Computed values

Task: estimate the r2SCAN ΔSCF result for the C-W pair (C$_{\mathrm{O}}$–W$_{\mathrm{Hf}}$) in ordered Hf$_{0.5}$Zr$_{0.5}$O$_{2}$ [Pc] (polar orthorhombic phase, Hf and Zr in alternate (001) planes, charge -2, on the O site with 2 Hf at 2.13 to 2.25 Å and 2 Zr at 2.13 to 2.26 Å, atom: W with 1 C at 1.87 Å and 5 O at 2.10 to 2.21 Å, part of the defect) (remark: such values missed their lab check, which had only other elements).
Answer: core-level W 4f binding-energy shift (relative to W on Hf's site at charge +2) -4.57 eV, initial-state part of the W 4f shift (relative to W on Hf's site at charge +2) -4.22 eV and final-state (screening) part of the W 4f shift (relative to W on Hf's site at charge +2) -0.35 eV